formula, space group, theory, mean linear thermal expansion at 300 K in the full quasi-harmonic approximation by PBEsol [10⁻⁶/K], "share of the positive part of the expansion at 300 K that modes with a negative Grüneisen parameter cancel, by PBEsol [%]"
MgCo, Fd-3m, GGA-PBEsol, 16.6, 0.00